First-principles data

Task: estimate the r2SCAN+rVV10 result for SnS(100)/RbLuS2(10-14).
Answer: interface separation energy 0.463 J/m², minimum interfacial distance 2.83 Å and interface dipole 0.709 eV

Q: What does r2SCAN+rVV10 give for Pd(100)/monoclinic Ga2O3(100), coincidence cell 2 (remark: this method failed a lab check: work of separation)?
A: The interface separation energy is 1.09 J/m².

Q: What does r2SCAN+rVV10 give for F-43m GaP(110) on C2/m Al2O3(100)?
A: The interface separation energy is 0.328 J/m², the minimum interfacial distance is 2.94 Å and the interface dipole is -0.358 eV.

Q: What does r2SCAN+rVV10 give for hexagonal BN(0001)/AlInAs2(100) [zincblende (110)]?
A: The interface separation energy is 0.263 J/m², the minimum interfacial distance is 3.41 Å and the interface dipole is -0.311 eV.

Task: estimate the r2SCAN+rVV10 result for CaSO4(100)/V2O5(001).
Answer: interface separation energy 0.341 J/m², minimum interfacial distance 2.57 Å and interface dipole 0.401 eV

Q: What does r2SCAN+rVV10 give for Ni3Ge(100)/HfSi(210)?
A: The interface separation energy is 4.72 J/m², the minimum interfacial distance is 2.26 Å and the contact potential difference V_CPD is 0.787 eV.

Q: What does r2SCAN+rVV10 give for PrCd(111)/AlN(0001)B, coincidence cell 3 (remark: this method failed a lab check: work of separation)?
A: The interface separation energy is 2.66 J/m².

Task: estimate the r2SCAN+rVV10 result for SiO2(001) [P41212]/ScTaO4(110), coincidence cell 2.
Answer: interface separation energy 1.49 J/m², minimum interfacial distance 1.63 Å and interface dipole 1.11 eV

Q: What does r2SCAN+rVV10 give for cubic ZnS(111)A/ε-GaSe(0001)?
A: The interface separation energy is 0.377 J/m², the minimum interfacial distance is 2.97 Å and the interface dipole is 0.599 eV.

Task: estimate the r2SCAN+rVV10 result for MgI2(0001)/Te2O5(10-1), coincidence cell 2.
Answer: interface separation energy 0.197 J/m², minimum interfacial distance 3.12 Å and interface dipole -0.237 eV

Q: What does r2SCAN+rVV10 give for NbC(100)/Sb(0001)?
A: The interface separation energy is 0.696 J/m², the minimum interfacial distance is 2.91 Å and the contact potential difference V_CPD is -0.624 eV.

Q: What does r2SCAN+rVV10 give for CoSi2(110)/NbGa3(112)?
A: The interface separation energy is 2.83 J/m², the minimum interfacial distance is 2.37 Å and the contact potential difference V_CPD is 0.672 eV.

Task: estimate the r2SCAN+rVV10 result for α-W(110)/ScAs(100).
Answer: interface separation energy 2.89 J/m², minimum interfacial distance 2.56 Å and contact potential difference V_CPD 0.518 eV

Task: estimate the r2SCAN+rVV10 result for CsF(110)/SrN6(011), coincidence cell 3.
Answer: interface separation energy 0.509 J/m², minimum interfacial distance 2.45 Å and interface dipole -3.51 eV

Task: estimate the r2SCAN+rVV10 result for ScSb(100)/PaAs(100).
Answer: interface separation energy 1.86 J/m², minimum interfacial distance 2.78 Å and contact potential difference V_CPD 1.03 eV

Task: estimate the r2SCAN+rVV10 result for Fm-3m KF(100) on R-3m RbYS2(10-11).
Answer: interface separation energy 0.243 J/m², minimum interfacial distance 2.77 Å and interface dipole 0.369 eV